DFT results

Within rev-vdW-DF2, a bilayer of GaSe-type GaInS2 (S-In-Ga-S from the bottom) on ZrS2 in AbC BccB stacking (atomic planes listed from the bottom, A/B/C for anions, layers strained to share one in-plane unit cell) (remark: not checked against measurements) is found to have an energy relative to AbC AbbA stacking of 14.21 meV per unit cell, an interlayer spacing d (between the facing atomic planes) of 3.042 Å, an out-of-plane potential difference (top minus bottom, in vacuum) of 365.9 mV, a frequency of the shearing vibration between rigid layers of 13.5 cm⁻¹ and an interlayer breathing mode frequency in the rigid-layer approximation of 33.7 cm⁻¹. a bilayer of GaSe-type GaInSe2 (Se-In-Ga-Se from the bottom) on ZrSe2 in AbC CaaC stacking (atomic planes listed from the bottom, A/B/C for anions, layers strained to share one in-plane unit cell) was studied in optB86b-vdW (remark: not checked against measurements; sensitive to the choice of valence shells), where its energy relative to AbC AbbA stacking equals 80.60 meV per unit cell and its interlayer spacing d (between the facing atomic planes) equals 3.632 Å. a bilayer of GaSe-type GaInSe2 (Se-Ga-In-Se from the bottom) on SnSe2 in AbC BccB stacking (atomic planes listed from the bottom, A/B/C for anions, layers strained to share one in-plane unit cell) was studied in LDA (remark: not checked against measurements), where its energy relative to AbC AbbA stacking equals 10.79 meV per unit cell, its interlayer spacing d (between the facing atomic planes) equals 2.950 Å, its out-of-plane potential difference (top minus bottom, in vacuum) equals -121.0 mV, its frequency of the shearing vibration between rigid layers equals 15.4 cm⁻¹ and its interlayer breathing mode frequency in the rigid-layer approximation equals 27.8 cm⁻¹. Within HSE06-D3(BJ) on r2SCAN+rVV10 geometries, a parallel bilayer of GaSe-type AlSe on PtSe2 midway between AbC AbbA and AbC BccB stacking (atomic planes listed from the bottom, A/B/C for anions, layers strained to share one in-plane unit cell) (remark: not checked against measurements; sensitive to the layer spacing, which this method didn't relax) is found to have an energy relative to AbC AbbA stacking of 29.15 meV per unit cell.